Computed values

According to r2SCAN, alpha-Mg3Sb2 ((0001) plane strained biaxially by -2.25%) (remark: without LO-TO splitting) has a maximum zone-center phonon frequency (no LO-TO splitting) of 264 cm^-1.